DFT results

We ran r2SCAN+SOC on the (001) facet of CuTiGe (space group I4/mmm) (d_slab = 13.0 Å) and found that its mean density of states in a window of roughly ±0.2 eV centred on EF is 0.500 states/eV per atom.
We ran HSEsol on the (11-20) facet of Ni2AuSn4 (space group R-3m) (d_slab = 10.5 Å) and found that its mean density of states in a window of roughly ±0.2 eV centred on EF is 0.368 states/eV per atom.
When a film, in (311) orientation, of elemental silver (thickness of about 10 Å, with substitution of the outermost Ag by Al) is calculated with GGA-PBEsol, the mean density of states in a window of roughly ±0.2 eV centred on EF is 0.361 states/eV per atom.
We ran DFT-LDA on the (100) facet of FePt2Ni6 (space group C2/m) (d_slab = 7.7 Å) and found that its mean density of states in a window of roughly ±0.2 eV centred on EF is 1.502 states/eV per atom, its spin polarization P close to the Fermi level is -63.20 % and its highest spin magnetic moment among all atomic sites is 2.732 μB.
When the (10-10) surface of Y3RuIn3Ge2 (space group P-62m) (18.8 Å film) is calculated with GGA-PBEsol, the mean density of states in a window of roughly ±0.2 eV centred on EF is 0.539 states/eV per atom.
When a film, in (001) orientation, of MnGaSn (thickness of about 12 Å, with substitution of the outermost Sn by In) is calculated with HSE, the mean density of states in a window of roughly ±0.2 eV centred on EF is 0.375 states/eV per atom, the spin polarization P close to the Fermi level is -3.49 % and the highest spin magnetic moment among all atomic sites is 3.819 μB.
When the (110) surface of Ag2SbTe2Se (space group Cmc21) (12.4 Å film) is calculated with TM, the mean density of states in a window of roughly ±0.2 eV centred on EF is 0.465 states/eV per atom.
We ran r²SCAN on a film, in (100) orientation, of Ba3Al2Sn2 (thickness t ≈ 11 Å) and found that its mean density of states in a window of roughly ±0.2 eV centred on EF is 1.021 states/eV per atom.
We ran HSE on the (100) facet of SrFe2NAs (space group Cmcm) (d_slab = 7.7 Å) and found that its mean density of states in a window of roughly ±0.2 eV centred on EF is 0.174 states/eV per atom, its spin polarization P close to the Fermi level is 48.36 % and its highest spin magnetic moment among all atomic sites is 2.796 μB.
We ran SCAN+rVV10 on In5As3Sb2 (space group C2/m) and found that its mean density of states in a window of roughly ±0.2 eV centred on EF is 0.533 states/eV per atom.
We ran DFT-LDA on BaCo2B2 (space group I4/mmm) and found that its mean density of states in a window of roughly ±0.2 eV centred on EF is 0.380 states/eV per atom.
We ran DFT-LDA on the (110) surface of TiNiAg (space group I4mm) (11.2 Å film) and found that its mean density of states in a window of roughly ±0.2 eV centred on EF is 0.648 states/eV per atom.
We ran optB88-vdW on the (100) facet of SrPdAl3 (space group I4mm) (d_slab = 13.0 Å) (remark: doubtful) and found that its mean density of states in a window of roughly ±0.2 eV centred on EF is 0.511 states/eV per atom.
We ran DFT-LDA on the (110) surface of CaAg2TeSe4 (space group Imma) (8.5 Å film) and found that its mean density of states in a window of roughly ±0.2 eV centred on EF is 0.226 states/eV per atom.
When the (100) facet of PrCu2Si2 (space group I4/mmm) (d_slab = 4.0 Å) is calculated with r²SCAN, the mean density of states in a window of roughly ±0.2 eV centred on EF is 0.798 states/eV per atom, the spin polarization P close to the Fermi level is 53.70 % and the highest spin magnetic moment among all atomic sites is 2.285 μB.
When the (0001) facet of gallium antimonide (space group R-3m) (d_slab = 14.2 Å) is calculated with GGA-PBEsol, the mean density of states in a window of roughly ±0.2 eV centred on EF is 0.637 states/eV per atom.